- aqueous conversion of [Co(NO3)3(H2O)3]⁻ (octahedral, quartet, ligand bound by 3 O) to [Co(NO3)3(H2O)2]⁻ (capped trigonal prismatic, quartet, ligand bound by 5 O), balanced by liquid water; ligand, in any protonation state: nitrate: PBE0-D3(BJ)/SMD//B3LYP-D4 with no outer waters (remark: not checked against measurements) change in standard Gibbs free energy at 25 °C 2.4 kJ/mol
- aqueous conversion of [In(C3H4N2)2(OH)(H2O)3]²⁺ (octahedral, singlet, ligand bound by 2 ring N, protonated at ring N ×2) to [In(C3H4N2)2(OH)(H2O)4]²⁺ (pentagonal bipyramidal, singlet, ligand bound by 2 ring N, protonated at ring N ×2), balanced by liquid water; ligand, in any protonation state: pyrazole: r2SCAN-D4/SMD//B3LYP-D4 with no outer waters (remark: not checked against measurements) change in standard Gibbs free energy at 25 °C 16.7 kJ/mol